Task: estimate the r2SCAN result for the uranium hafnium carbide UHf₃C₄ (C2/m).
Answer: mass per unit volume 12.86 g/cm^3, energy relative to competing phases 29 meV/atom, cohesive energy per atom 7.73 eV per atom and N(EF) 0.37 per eV per atom

Task: estimate the r2SCAN result for the strontium actinium oxide SrAc₂O₄ (I4̄2d).
Answer: V/N 16.7 Å³ per atom

Task: estimate the r2SCAN result for CdCu₂SiS₄ (105) (I4̄2m).
Answer: surface energy γ 0.52 J m⁻²

Task: estimate the r2SCAN result for the (110) surface of HfTa2N5 (Cmcm).
Answer: surface energy γ 0.37 J m⁻²

Task: estimate the r2SCAN result for the silver antimonide Ag₃Sb (Pmmn).
Answer: mass per unit volume 9.50 g/cm^3, energy relative to competing phases 44 meV/atom, cohesive energy per atom 2.74 eV per atom and N(EF) 0.20 per eV per atom
Experimentally, Ag3Sb (dyscrasite) has a density of 9.74 g/cm³ (natural mineral).

Q: What does r2SCAN give for BeWN2 (R3m)?
A: The mass per unit volume is 10.34 g/cm^3, the energy relative to competing phases is -89 meV/atom and the cohesive energy per atom is 6.25 eV per atom.

Q: What does r2SCAN+rVV10 give for a (112̄0)-oriented surface of nickel niobium sulfide Ni₂Nb₉S₆ (P6̄2m) (spin polarisation off)?
A: The surface energy γ is 1.59 J m⁻².

Task: estimate the HSEsol result for AgMg2GaSe4 (I-42m).
Answer: V/N 25.0 Å³ per atom

Q: What does r2SCAN+rVV10 give for Cs3Ba2Nb2O8 (Cmcm)?
A: The magnetization M is 0.00 Bohr magnetons per atom.

Q: What does r2SCAN+D4 give for Ge₁₆IF₃₁ (P1)?
A: The magnetization M is 0.00 Bohr magnetons per atom.

Task: estimate the r2SCAN result for lithium hafnate (Li₂HfO₃) (C2/m).
Answer: V/N 10.1 Å³ per atom

Q: What does r2SCAN give for Y₂Ga₃Al₃B₈O₂₄ (P1)?
A: The depth of the in-gap state of the self-trapped hole is 2.38 eV and the hole self-trapping energy is 0.96 eV.